{"formula": "reaction Ru(cymene)(chd)* → Ru(cyclo[C(CH(CH3)2)CHCHC(CH2)CHCH])(chd)* + H* on Ru(0001) precovered with 3.8 NH per nm²", "case": "1.59 nm² cell, chd: 1,3-cyclohexadiene, cymene: p-cymene", "xc": "harmonic transition-state theory on rev-vdW-DF2", "remark": "this method missed its lab check on clean surfaces' barriers; any barrier to entering the layer is left out; may be too fast, as any rise to the separated fragments isn't counted", "log10 of the reactive uptake coefficient at 300 °C, excluding site blocking by the layer": 0.0}
{"formula": "the reaction MoCp(CO)2(NO)* → Mo(cyclo[CCHCHCHCH])(CO)2(NO)* + H* on Mo(110) precovered with 1.1 (Cp) per nm²", "case": "1.75 nm² cell", "xc": "harmonic transition-state theory on optB88-vdW//rev-vdW-DF2", "remark": "the same calculation in rev-vdW-DF2 missed its lab check on clean surfaces' barriers; the barrier may be too high, as the path starts above the reactants' lowest state; may be too fast, as any rise to the separated fragments isn't counted", "log10 of the reactive uptake coefficient at 300 °C, excluding site blocking by the layer": 0.0}